At the DFT (r2SCAN) level, a neutral Zn vacancy (next to 2 Ni and 8 Zn) in Hf-Ni-Zn compound HfNiZn11 (P-1) (26-atom cell, from the pure elements) shows a formation energy of 1.06 eV. At the MGGAC level, a neutral Pd vacancy (site 1 of 3) in Sr-Pd-Zn-Al compound Sr2Pd4Zn3Al (P-4m2) (30-atom cell) shows a density of states within about 0.4 eV of the Fermi level of 0.391 states/eV per atom. At the DFT-PBEsol level, a Pb-for-Ga substitution in Ga2Al4AsSb5 (Pmm2) (1 in 8) (remark: doubtful) shows a substitution energy of 1.15 eV. According to DFT (r2SCAN), the (11-20) surface of MgCuS2 (P3m1) (7.6 Å film) has a surface energy of 0.51 J/m2. At the DFT (r2SCAN) level, Ta2Pt (I4/mcm) shows a density of states within about 0.4 eV of the Fermi level of 0.685 states/eV per atom. At the LDA+U level, the (100) facet of barium chromium oxide BaCrO4 (Cmcm) (7.7 Å film) shows an ionization energy of 7.22 eV. At the SOGGA level, the W-Cr-Fe compound WCrFe (Imma) shows a density of states within about 0.4 eV of the Fermi level of 1.199 states/eV per atom. According to DFT (r2SCAN), the (11-20) surface of Li2Ba2PSb (P-6m2) (7.0 Å film) has a surface energy of 0.71 J/m2. At the DFT (r2SCAN) level, Ca2AgO6At (R3) shows a calculated widest gap near the Fermi level of 2.875 eV and a calculated gap between filled and empty levels of 0.000 eV. According to TPSS, a 2D sheet of tungsten molybdenum sulfide WMo2S6 has an ionization energy of 5.89 eV. According to r2SCAN+SOC, an Ag-for-Zn substitution in Ti-Ta-Zn compound Ti2TaZn6 (P6/mmm) (1 in 18) has a density of states within about 0.4 eV of the Fermi level of 0.648 states/eV per atom. At the r2SCAN+D4 level, a Cd-for-In substitution (4-fold site) in magnesium zinc indium oxide MgZnIn4O8 (R3m) (25% Cd) shows a calculated widest gap near the Fermi level of 2.116 eV and a calculated gap between filled and empty levels of 0.000 eV. At the r2SCAN+SOC level, an In-for-Cu substitution in Cu-Sn compound Cu3Sn (P63/mmc) (1 in 18) (remark: doubtful: it includes the strain energy of another functional's geometry) shows a substitution energy of 0.95 eV. According to HSEsol, MgZn2S2Se (Imm2) has a calculated smallest direct gap of 3.031 eV and a hole mass (harmonic mean over directions) of 0.477 m_e. According to r2SCAN+SOC, ordered Hg0.5Zn0.5Te (P2) has a calculated widest gap near the Fermi level of 0.295 eV and a calculated gap between filled and empty levels of 0.295 eV. At the PET-OMAD-S (machine-learned potential) level, a neutral Zn vacancy in Pd-Ag-Zn compound Pd2AgZn (Fm-3m) (32-atom cell, from the pure elements) shows a formation energy of 2.61 eV.